Simulation summary

compound & symmetry & method & remark & mean high-frequency relative permittivity & directionally averaged long-wavelength refractive index \\
\hline
calcium aluminum telluride (Ca$_3$Al$_2$Te$_6$) & R3 & r2SCAN & doubtful & 5.960 & 2.441 \\
BaS$_3$ (barium trisulfide) & Aea2 & r2SCAN & - & 4.529 & 2.128 \\
Zn$_2$Cd$_2$Mg$_2$SeS$_5$ & P1 & PBEsol & - & 5.573 & 2.361 \\
cesium potassium actinium telluride (CsK$_2$Ac$_3$Te$_6$) & C2/m & PBEsol & - & 5.912 & 2.431 \\